When the point defect Nb(Hf) in baddeleyite-type HfO2 (charge 0, spin 1/2, about C1 symmetry, nucleus: O with 1 Nb at 2.04 Å and 2 Hf at 2.04 to 2.14 Å, 2.04 Å from the atom with the most spin) is calculated with r2SCAN on HSE06 geometries, the oxygen-17 quadrupole coupling constant (QCC) is -1.36 MHz and the spin density integrated over the atom's Voronoi cell is 0.032 electrons.
We ran r2SCAN on HSE06 geometries on the Y(Al)–C(Al) center in sapphire (Al2O3) (charge +2, spin 1/2, about C1 symmetry, nucleus: O with 4 Al at 1.88 to 2.05 Å, 2.34 Å from the atom with the most spin) and found that its oxygen-17 quadrupole coupling constant (QCC) is -1.85 MHz and its spin density integrated over the atom's Voronoi cell is 0.228 electrons.
We ran PBEsol on HSE06 geometries on Ge on Zr's site next to Sr on Zr's site in monoclinic ZrO2 [P21/c] (charge -1, spin 1/2, about C1 symmetry, nucleus: O with 3 Zr at 2.05 to 2.18 Å, 2.72 Å from the atom with the most spin) (remark: this charge is never the stable one; the sign means little, as η is near 1) and found that its oxygen-17 quadrupole coupling constant (QCC) is -0.51 MHz.
We ran r2SCAN on HSE06 geometries on the N(O)–La(Hf) center in ordered Hf0.5Zr0.5O2 [Pc] (polar orthorhombic phase, Hf and Zr in alternate (001) planes, charge +1, spin 1/2, on the O site with 2 Hf and 2 Zr at a mean 2.19 Å, about C1 symmetry, nucleus: O with 2 Zr at 2.15 to 2.36 Å and 2 Hf at 2.18 to 2.33 Å, 2.57 Å from the atom with the most spin) (remark: this charge is never the stable one) and found that its oxygen-17 quadrupole coupling constant (QCC) is -0.80 MHz and its spin density integrated over the atom's Voronoi cell is 0.042 electrons.